orthorhombic GaIn3P3Sb [Amm2, No. 38]
functional: r2SCAN+SOC
conduction-band effective mass: 0.06 m_0

orthorhombic Zr4N3 [Cmmm, No. 65]
functional: r2SCAN+rVV10
DOS within ~0.2 eV of E_F: 0.388 states/eV per atom

monoclinic MoV2SrO8 [C2/m, No. 12], -0.75% (010) biaxial strain
functional: GGA-PBEsol
magnetic moment: 0.14 μ_B/atom

tetragonal TaCs3Se4 [I-42m, No. 121]
functional: GAM
average ε_∞: 3.192
orientationally averaged refractive index in the long-wavelength limit: 1.787
linear birefringence (e-ray index minus o-ray index): -0.007